Q: What does r2SCAN with HSE06 band edges give for Pm incorporated on the Sr sublattice (PmSr) in Sr2InTaO6 (C2/m, #12) (remark: 4f levels left out)?
A: The donor level (+1/0) above E_v is 5.11 eV, the donor level (+1/0) below E_c is 0.61 eV, the acceptor level (0/-1) above E_v is 5.17 eV and the acceptor level (0/-1) below E_c is 0.55 eV.

Q: What does r2SCAN with HSE06 band edges give for antisite Ta on the Te sublattice (TaTe) in Ta2O3(TeO3)2 (P21/c, #14) (on the 4e position, fractional coordinates 0.46, 0.06, 0.83)?
A: The donor level (+1/0) above E_v is 3.14 eV, the donor level (+1/0) below E_c is 1.53 eV, the triple acceptor level (-2/-3) above E_v is 3.93 eV and the triple acceptor level (-2/-3) below E_c is 0.74 eV.

Task: estimate the HSE result for Mg incorporated on the Cu sublattice (MgCu) in Cu2ZnSiS4 (Pc, #7) (2a site at (0, 0.15, 0)).
Answer: transition level (+1/-1) above E_v 2.62 eV and transition level (+1/-1) below E_c 0.44 eV

Task: estimate the HSE result for the H interstitial (H_i) in β-Cs2SO4.
Answer: transition level (+1/-1) above E_v 4.19 eV and transition level (+1/-1) below E_c 2.83 eV